Calculated properties

With HSE06 on r2SCAN geometries, we obtain for an In atom (with a share of the trapped electrons; neighbours O at 2.13, 2.14, 2.22 and 2.25 Å; H at 2.33 Å; nearest metal Ga at 2.62 Å; 1.63 Å from the defect) at an O vacancy holding one H (charge -1; as H on metal; the missing O was bonded to 2 In and 1 Ga; nearest metals In at 1.6 Å, Ga at 1.8 Å, In at 2.5 Å, Ga at 3.1 Å and Ga at 3.3 Å) in a-InGaO (In:Ga = 1:2) (remark: such values missed their lab check, which had only other elements; a learned potential made the glass; metals trap two of the electrons, and in HSE06 such forms are almost never as stable as charge +1) a ¹¹⁵In nuclear quadrupole coupling constant (C_Q) of -232 MHz and an asymmetry parameter of the nuclear quadrupole interaction of 0.37.
With LAK on r2SCAN geometries, we obtain for an In atom (with a share of the trapped electrons; neighbours O at 2.16, 2.16, 2.29 and 2.34 Å; nearest metal In at 3.08 Å; 2.77 Å from the defect) at interstitial H (charge -1; as a hydroxyl; nearest metals Zn at 2.3 Å, In at 2.5 Å, In at 2.7 Å, In at 2.8 Å and In at 2.9 Å) in a-InZnO (In:Zn = 2:1) (remark: such values missed their lab check, which had only other elements; a learned potential made the glass; it may ionize in a larger cell; metals trap two of the electrons, and in HSE06 such forms are almost never as stable as charge +1; the sign means little, as η is near 1) a ¹¹⁵In nuclear quadrupole coupling constant (C_Q) of 223 MHz and an asymmetry parameter of the nuclear quadrupole interaction of 0.90.
With r²SCAN, we obtain for an In atom (bonded to 6 O at 2.11 to 2.25 Å) (the lower in coupling of 2 such) in amorphous In-Ga-Zn oxide (In:Ga:Zn = 10:1:1) (defect-free, quenched sample 5) (remark: such values missed their lab check, which had only other elements; a learned potential made the glass) a ¹¹⁵In nuclear quadrupole coupling constant (C_Q) of 132 MHz and an asymmetry parameter of the nuclear quadrupole interaction of 0.68.
With r²SCAN, we obtain for an In atom (bonded to 4 O and 1 H; to 5 O without the defect; 1.90 Å from the defect) at an O vacancy holding one H (charge +1; as H on metal; the missing O was bonded to 2 In and 2 Zn; nearest metals In at 1.9 Å, Zn at 2.0 Å, Zn at 2.2 Å, In at 3.0 Å and Ga at 3.0 Å) in amorphous In-Ga-Zn oxide (In:Ga:Zn = 1:1:4) (remark: such values missed their lab check, which had only other elements; a learned potential made the glass) a ¹¹⁵In nuclear quadrupole coupling constant (C_Q) of 193 MHz and an asymmetry parameter of the nuclear quadrupole interaction of 0.82.
Calculations on an In atom (bonded to 6 O; 3.96 Å from the defect) at an O vacancy holding one H (charge -1; as H on metal; the missing O was bonded to 2 In and 1 Ga; nearest metals In at 1.6 Å, Ga at 1.8 Å, In at 2.2 Å, In at 3.5 Å and In at 3.5 Å) in a-InGaO (In:Ga = 2:1) with r²SCAN (remark: such values missed their lab check, which had only other elements; a learned potential made the glass; it may ionize in a larger cell; metals trap two of the electrons, and in HSE06 such forms are almost never as stable as charge +1; the sign means little, as η is near 1) yield a ¹¹⁵In nuclear quadrupole coupling constant (C_Q) of 61 MHz and an asymmetry parameter of the nuclear quadrupole interaction of 0.94.
Calculations on an In atom (neighbours O at 2.18, 2.23, 2.24, 2.25 and 2.30 Å; H at 1.77 Å; nearest metal Zn at 2.96 Å; 1.77 Å from the defect) at interstitial H (charge -1; as H on metal; nearest metals In at 1.8 Å, In at 1.9 Å, In at 2.8 Å, Ga at 3.1 Å and In at 3.5 Å) in amorphous In-Ga-Zn oxide (In:Ga:Zn = 5:1:6) with LAK on r2SCAN geometries (remark: such values missed their lab check, which had only other elements; a learned potential made the glass; usually not the lowest form at this charge; includes a lasting rearrangement of the glass) yield a ¹¹⁵In nuclear quadrupole coupling constant (C_Q) of -231 MHz and an asymmetry parameter of the nuclear quadrupole interaction of 0.43.
Calculations on an In atom (bonded to 6 O; 3.44 Å from the defect) at an O vacancy holding one H (charge +1; as H on metal; the missing O was bonded to 2 In and 2 Ga; nearest metals Ga at 1.6 Å, In at 2.2 Å, In at 2.3 Å, Ga at 2.6 Å and Ga at 3.6 Å) in a-InGaO (In:Ga = 1:1) with r²SCAN (remark: such values missed their lab check, which had only other elements; a learned potential made the glass; the sign means little, as η is near 1) yield a ¹¹⁵In nuclear quadrupole coupling constant (C_Q) of 235 MHz and an asymmetry parameter of the nuclear quadrupole interaction of 0.90.
With r²SCAN, we obtain for an In atom (bonded to 6 O; 2.43 Å from the defect) at an O vacancy holding two H (charge +2; as one H on metal and a hydroxyl; the missing O was bonded to 3 In; nearest metals In at 2.0 Å, In at 2.3 Å, In at 2.7 Å, Zn at 2.8 Å and In at 3.5 Å) in amorphous In-Zn oxide (In:Zn = 5:1) (remark: such values missed their lab check, which had only other elements; a learned potential made the glass) a ¹¹⁵In nuclear quadrupole coupling constant (C_Q) of 136 MHz and an asymmetry parameter of the nuclear quadrupole interaction of 0.89.
With r²SCAN, we obtain for an In atom (bonded to 6 O; 2.86 Å from the defect) at interstitial H (charge -1; as a hydroxyl; nearest metals Zn at 2.4 Å, Zn at 2.4 Å, Zn at 2.6 Å, Zn at 2.8 Å and In at 2.9 Å) in a-InZnO (In:Zn = 1:5) (remark: such values missed their lab check, which had only other elements; a learned potential made the glass; it may ionize in a larger cell; metals trap two of the electrons, and in HSE06 such forms are almost never as stable as charge +1) a ¹¹⁵In nuclear quadrupole coupling constant (C_Q) of -62 MHz and an asymmetry parameter of the nuclear quadrupole interaction of 0.62.
Calculations on an In atom (bonded to 6 O at 2.12 to 2.32 Å) in amorphous indium gallium zinc oxide with an atomic ratio of In:Ga:Zn = 2:1:2 (non-defective cell, melt-quench realization 7) with HSE06 on r2SCAN geometries (remark: such values missed their lab check, which had only other elements; a learned potential made the glass) yield a ¹¹⁵In nuclear quadrupole coupling constant (C_Q) of 92 MHz.
Calculations on an In atom (with a share of the trapped electrons; neighbours O at 2.16, 2.20, 2.24, 2.32 and 2.55 Å; nearest metal In at 2.94 Å; 1.67 Å from the defect) at an O vacancy with one H 2.4 Å away (charge -1; as H on metal; the missing O was bonded to 1 In, 1 Ga and 2 Zn; the metals nearest to the vacant site are In at 1.7 Å, In at 1.9 Å, Ga at 2.5 Å, In at 2.5 Å and In at 3.4 Å) in amorphous indium gallium zinc oxide with an atomic ratio of In:Ga:Zn = 3:2:1 with r²SCAN (remark: such values missed their lab check, which had only other elements; a learned potential made the glass; it may ionize in a larger cell; metals trap two of the electrons, and in HSE06 such forms are almost never as stable as charge +1) yield a ¹¹⁵In nuclear quadrupole coupling constant (C_Q) of 154 MHz and an asymmetry parameter of the nuclear quadrupole interaction of 0.71.
With HSE06 on r2SCAN geometries, we obtain for an In atom (neighbours O at 2.05, 2.11, 2.11, 2.12 and 2.47 Å; nearest metal Ga at 3.35 Å; 2.91 Å from the defect) at interstitial H (charge +1; as a hydroxyl; nearest metals Ga at 2.4 Å, In at 2.6 Å, In at 2.7 Å, In at 2.9 Å and In at 3.1 Å) in amorphous In-Ga oxide (In:Ga = 3:1) (remark: such values missed their lab check, which had only other elements; a learned potential made the glass) a ¹¹⁵In nuclear quadrupole coupling constant (C_Q) of 242 MHz and an asymmetry parameter of the nuclear quadrupole interaction of 0.70.
Calculations on an In atom (bonded to 6 O; 3.91 Å from the defect) at an O vacancy holding one H (charge +1; as H on metal; the missing O was bonded to 4 In; nearest metals In at 2.1 Å, In at 2.2 Å, In at 2.6 Å, In at 2.6 Å and In at 3.7 Å) in amorphous In-Ga-Zn oxide (In:Ga:Zn = 3:1:1) with r²SCAN (remark: such values missed their lab check, which had only other elements; a learned potential made the glass; the sign means little, as η is near 1) yield a ¹¹⁵In nuclear quadrupole coupling constant (C_Q) of 224 MHz and an asymmetry parameter of the nuclear quadrupole interaction of 0.93.
Calculations on an In atom (neighbours O at 2.05, 2.11, 2.16 and 2.19 Å; H at 1.88 Å; nearest metal In at 3.25 Å; 1.88 Å from the defect) at interstitial H (charge -1; as H on metal; nearest metals In at 1.9 Å, In at 2.7 Å, In at 2.9 Å, In at 3.1 Å and In at 3.2 Å) in amorphous In2O3 with HSE06 on r2SCAN geometries (remark: such values missed their lab check, which had only other elements; a learned potential made the glass; usually not the lowest form at this charge) yield a ¹¹⁵In nuclear quadrupole coupling constant (C_Q) of 201 MHz and an asymmetry parameter of the nuclear quadrupole interaction of 0.70.
With r²SCAN, we obtain for an In atom (bonded to 5 O; 3.82 Å from the defect) at an O vacancy holding one H (charge -1; as H on metal; the missing O was bonded to 3 In; nearest metals In at 2.0 Å, In at 2.1 Å, In at 2.3 Å, In at 3.1 Å and In at 3.3 Å) in amorphous In-Ga-Zn oxide (In:Ga:Zn = 4:1:1) (remark: such values missed their lab check, which had only other elements; a learned potential made the glass; metals trap two of the electrons, and in HSE06 such forms are almost never as stable as charge +1; includes a lasting rearrangement of the glass) a ¹¹⁵In nuclear quadrupole coupling constant (C_Q) of 338 MHz and an asymmetry parameter of the nuclear quadrupole interaction of 0.53.
With HSE06 on r2SCAN geometries, we obtain for an In atom (bonded to 5 O; 2.62 Å from the defect) (the higher in coupling of 2 such) at interstitial H (charge +1; as a hydroxyl; nearest metals In at 2.6 Å, In at 2.6 Å, In at 2.6 Å, Zn at 2.7 Å and Zn at 3.0 Å) in amorphous InGaZnO4 generated with a cooling rate of 3 K/ps (remark: such values missed their lab check, which had only other elements; a learned potential made the glass) a ¹¹⁵In nuclear quadrupole coupling constant (C_Q) of -222 MHz.